GGA-PBEsol run on cubic Co4HfV3 (space group Im-3m) finished: net magnetic moment = 0.84 μB per atom
HSE06 hybrid DFT run on tetragonal La4CoIr3Ge4 (space group I-42m) finished: net magnetic moment = 0.11 μB per atom